r²SCAN+rVV10 gives LaC (space group I4/mmm, No. 139) a maximum magnetic moment on an individual atom of 0.64 μB, a spontaneous magnetization of 0.27 T, a magnitude of the spin polarisation P at the Fermi energy of 57 % and an energy change from FM to the most stable non-FM ordering of 5.1 meV per magnetic atom.
r²SCAN+D4 gives Hf5Te2 (space group I4/mmm) an energy cost of exfoliation per unit area (ΔE_exf) of 20.7 meV/Å² and an exfoliation energy E_exf (dispersion term omitted) of 8.4 meV/Å².
r2SCAN predicts that Sc8ThN9 (space group P-31m, No. 162) has a cell volume per atom of 12.1 A^3/atom.
r2SCAN gives Sc6HfSe8 (space group P4332) a magnetic moment of 0.00 μB/atom.
r²SCAN+rVV10 predicts that the (10-2) surface of Sr4Mg2WTeO12 (space group P-1) has a surface energy γ of 1.55 J/m2.
r2SCAN predicts that Th3P4 (space group I-43d) has a rigidity modulus of 60 GPa and a Young's modulus of 153 GPa.
r²SCAN+U predicts that alpha-oxovanadium(IV) sulfate has a K_0 of 51 GPa.
HSE06 gives Ba2Cd3O5 (space group C2/m, No. 12) a calculated smallest direct band-gap energy E_g,dir of 2.37 eV and a calculated band gap with SOC of 1.78 eV.
r²SCAN+rVV10 gives B2SO6 (space group I-42m) a cell volume per atom of 12.0 A^3/atom.
r2SCAN gives the TiNbN2 (110) surface (space group P4/mmm, No. 123) a surface energy γ of 1.31 J/m2.
r2SCAN predicts that CsRhGeSeS3 (space group R-3, No. 148) has an enthalpy of formation of -0.77 eV per atom.
r2SCAN predicts that Ni4Zn3Ge (space group Im-3m) has a rigidity modulus of 38 GPa and a Young's modulus of 107 GPa.
r2SCAN gives Ca5As2O2 (space group Ima2, No. 46) an enthalpy of formation of -2.17 eV per atom.
r²SCAN+D4 gives Ge2Si5H2 (space group Aem2) a density of 2.58 g/cm3 and a signed distance to the hull of all other phases (positive above) of 35 meV atom⁻¹.
r²SCAN+U predicts that Ni2TiSi2O8 (space group P-1, No. 2) has an enthalpy of formation of -2.52 eV per atom.
r2SCAN gives YCuAl (space group P-62m, No. 189) a rigidity modulus of 45 GPa and a Young's modulus of 115 GPa.